zincblende magnesium sulfide by HSE06@PBE => calculated band gap 4.36 eV